DFT results

Calculations on Ga3La2Ni4Zn (#115) with r²SCAN yield a density of 7.56 g/cm³.